DFT results

According to ωB97M-V//ωB97X-D3(BJ), the gas-phase dissociation ScEtCl2 → ScCl2 + C2H5 (remark: not checked against measurements; unsure, as CCSD(T) disagrees) has a D_0 of 2.85 eV.

At the DFT (LDA) level, perovskite BaZrO3 with 2 Ca for Ba in 8 formula units (one quasi-random cell, stress-free, space group Pmm2, pseudocubic axes a ≤ b ≤ c, single domain at 0 K and fixed strain) (remark: not checked against measurements; the perovskite cell's tilts and polarity may come from its cation order; the cell is polar, so this may be a frozen ferroelectric's response) shows an ε_r along a between E = −1 and +1 MV/cm of 51.1, an induced polarization P_ind (1 MV/cm, E ∥ a) of 4.43 μC/cm² and a stored energy density ∫E dP from 0 to 1 MV/cm along a of 2.22 J/cm³.

According to transition-state theory on rev-vdW-DF2//r2SCAN+rVV10, the reaction [C4H12NSi]H* + MoCl5 → [C4H12NSi]MoCl4* + HCl at a full inhibitor layer of bis(dimethylamino)dimethylsilane (bound by SiMe2(NMe2)2 + 2 H* → SiC4H13N* + C2H7N; 2.0 per nm²) on amorphous WO3 with 4.1 OH per nm² (a model of tungsten's native oxide) (1.46 nm² cell, gas at 10 Pa) (remark: not checked against measurements; a product has no bond to the surface, and might desorb; one patch of a glass that a learned potential made; other bonds change too; the reference layer relaxed to a lower form; with estimated vibrations) has a log10(r_net / s⁻¹) per site at 250 °C, competing reactions neglected of 2.7, a log10(r_net / s⁻¹) per site at 400 °C, competing reactions neglected of 2.1 and a log10(r_net / s⁻¹) per site at 550 °C, competing reactions neglected of 1.7.

According to DFT (PBEsol), ScGe [Cmcm] (r2SCAN structure, axes c < a < b) has a (ρ₀λ)_a, constant mean free path of 49.4 ×10⁻¹⁶ Ω m², a ρ₀λ product along b (constant mean free path approximation) of 28.8 ×10⁻¹⁶ Ω m², a resistivity–mean free path product for transport along c, constant-λ approximation of 7.37 ×10⁻¹⁶ Ω m² and a resistivity times electron mean free path (same λ for all states, from the directional mean of the conductivity) of 15.7 ×10⁻¹⁶ Ω m².

At the hybrid DFT (HSE06) level, an aluminum vacancy complexed with substitutional oxygen on the nitrogen site in 2H-aluminum nitride (charge 0, spin 1, about Cs symmetry, nucleus: Al with 4 N at 1.88 to 1.89 Å, 1.88 Å from the atom with the most spin, mean of 2 alike) (remark: the isotropic part lacks core polarization) shows an isotropic component of the aluminum-27 hyperfine interaction of -11.9 MHz and a ²⁷Al dipolar hyperfine coupling b (A_∥ = a_iso + 2b) of 0.81 MHz.

At the HSE06 on r2SCAN geometries level, As_Si at the extrinsic Frank partial in Si (silicon) [Fd-3m] (Burgers vector 1/3⟨111⟩, line along ⟨110⟩, fault plane (111), core structure: 5/7 ring, with every atom fourfold, one defect per 15.4 Å of line) (remark: not checked against measurements) shows a lowest-formation-energy charge state in the dislocation core, E_F at midgap of 1 e and a lowest-formation-energy charge state in the bulk crystal, E_F at midgap of 1 e.

At the DFT (r2SCAN) level, polar orthorhombic (Pca21) ZrO2 with Ga on 6.25% of the cation sites and compensating vacancies on 1.56% of the O sites ((111) film at +1% biaxial strain, one quasi-random Zr30Ga2O63 cell, single domain, axis 1 the long one and 3 along the polarization as counted from fluorite) (remark: not checked against measurements) shows a piezoelectric coefficient e33 of -1.11 C m⁻², a piezoelectric coefficient e31 of -2.03 C m⁻², a piezoelectric coefficient e32 of -1.93 C m⁻², a piezoelectric coefficient e15 of -0.32 C m⁻² and a piezoelectric coefficient e24 of 0.98 C m⁻².

According to ωB97X-D3(BJ), the transition state of the gas-phase oxygen transfer MoOCl4 + CO → MoCl4 + CO2 (singlet path) has an absolute frequency of the imaginary mode of 589 cm^-1, an additional inter-reactant Mo–C bond distance of 2.01 angstrom, a Mayer bond order of the additional Mo–C bond between the two reactants of 0.72 and a sum of Hirshfeld charges on the atoms of the first reactant of -0.06 e.

According to CCSD(T)//ωB97X-D3(BJ), the abstraction reaction Al(CH3)2Cl + Cl → Al(CH2)(CH3)Cl + HCl in the gas phase (remark: the same calculation in ωB97M-V missed its lab check on activation energies; the saddle lies below the separated products) has an activation enthalpy ΔH‡ at 298 K for the doublet pathway from isolated reactants of -27.8 kJ mol⁻¹.

According to DFT (r2SCAN), diffusion of nickel-site cobalt via nickel vacancies in MnP-type nickel monosilicide (path: the lowest for long-range travel along one line) (remark: not checked against measurements) has an E_mig of 2.70 eV.

At the ωB97M-V/SMD//B3LYP-D4 level, the first transition state in the aqueous cleavage of the Sb-O bond of Sb(OH)2-OSb(OH)2 (a cluster model of the native oxide of a III-V compound of Sb) by OH⁻ (3 further explicit waters, etchant at 1 mol/L, associative path; at this point: Sb-O forms and H transfer) shows a Sb-O Wiberg bond order (bond to the leaving group) of 0.71, an IAO charge on the central Sb atom of 1.55 e, an IAO partial charge of the leaving oxygen atom of -1.03 e and a WBI(Sb–O, forming) of 0.22.

At the LAK on r2SCAN geometries level, a Zn atom (bonded to 4 O at 1.91 to 2.04 Å) in a-GaZnO (Ga:Zn = 2:1) (defect-free, quenched sample 2) (remark: such values missed their lab check; a learned potential made the glass) shows a ⁶⁷Zn quadrupole coupling constant (C_Q) of 25.1 MHz.

According to ωB97M-V/SMD//B3LYP-D4, the aqueous cleavage of the Si-O bond of Si(OH)2F-OSi(OH)3 (a cluster model of SiO2) by water (helped by HF) (3 further explicit waters, etchant at 1 mol/L, an alternative to the lowest path found, associative path) (remark: this method missed its lab check) has a largest free energy barrier at 25 °C measured from the reactants or any preceding minimum of 84.1 kJ mol⁻¹.

According to ωB97M-V//ωB97X-D3(BJ), cleavage of free FeBr2(CO)⁺ into FeBr(CO) and Br with the charge retained on the Br fragment (remark: not checked against measurements) has a dissociation energy at 0 K of 5.30 eV.

According to ωB97M-V//r2SCAN+rVV10, imidazole adsorbed on hydroxylated anatase TiO2(001), with 4.7 terminal OH per nm² (coverage 0.78 per nm², intact) (remark: not checked against measurements; the real surface's reconstruction is left out) has an adsorption energy E_ads (negative = exothermic) of -1.24 eV.

According to scalar-relativistic MP2, the arsenic–zirconium neutral-atom pair in isolation (lowest electronic state found, relative to the separate atoms) (remark: not checked against measurements) has an interatomic potential at 1.5 Å of 18.01 eV, an interatomic potential at 1.6 Å of 10.55 eV, an interatomic potential at 1.8 Å of 1.489 eV, an interatomic potential at 2 Å of -2.186 eV and an interatomic potential at 2.2 Å of -2.877 eV.